DFT (PBEsol) gives an Au cluster of 6 atoms on the Si(111) surface, each top Si site bearing a single CH<sub>3</sub> (lowest-energy geometry found, no chemical reaction with the support) (remark: the same calculation in r2SCAN+rVV10 missed its lab check) a formation energy per atom relative to the bulk metal of 1.43 eV, an E<sub>bind</sub> per atom, free-atom reference (positive = stable) of 2.31 eV, a fragmentation energy into adsorbed clusters of 4 and 2 atoms of 2.36 eV and a fragmentation energy into adsorbed clusters of 3 and 3 atoms of 3.78 eV.
DFT (PBEsol) predicts that Fe_6 cluster on the clean m-HfO<sub>2</sub>(-111) surface (lowest-energy geometry found, no chemical reaction with the support) (remark: the same calculation in r2SCAN+rVV10 missed its lab check) has a formation energy per atom relative to the bulk metal of 1.81 eV, an E<sub>bind</sub> per atom, free-atom reference (positive = stable) of 3.85 eV, a fragmentation energy into adsorbed clusters of 4 and 2 atoms of 2.50 eV and a fragmentation energy into adsorbed clusters of 3 and 3 atoms of 2.64 eV.
r2SCAN+rVV10 predicts that Co_6/GaN(10-10) (clean surface) (lowest-energy geometry found, no chemical reaction with the support) (remark: this method missed its lab check; the flat form isn't level; the reference is hcp Co, though this method puts fcc lower) has a formation energy per atom relative to the bulk metal of 1.33 eV.
r2SCAN+rVV10 gives Ni cluster with 5 atoms on a free-standing MoS<sub>2</sub> single layer containing V_S at one in 16 top S sites (lowest-energy geometry found, no chemical reaction with the support) (remark: this method missed its lab check; rests on an intact structure that is metastable against reacting with the surface) a formation energy per atom relative to the bulk metal of 1.20 eV and an E<sub>bind</sub> per atom, free-atom reference (positive = stable) of 3.65 eV.